Calculated properties

Formula & Space group & Theory & Remark & Calculated band gap [eV] \\
\hline
CaZn5O6 & P31m & DFT-LDA & - & 1.28 \\
CsZnSb & P-6m2 & PBEsol+D3(BJ)+SOC & doubtful: the gap is so narrow that the bands may be crossed or inverted & 0.12 \\
SeO2 & Pmc21 & B1WC & - & 5.06 \\
LaAgO3 & R-3c & r²SCAN+D3(BJ) & - & 0.00 \\